Computed values

| formula | space group | functional | remark | Zn4SeTe3–Zn4SeS3 mixing energy (Cm endmembers as reference) [meV per atom] |
|---|---|---|---|---|
| Zn4SeTe2S | Cm, monoclinic | HSE06 | doubtful: it includes the strain energy of another functional's geometry | 33.16 |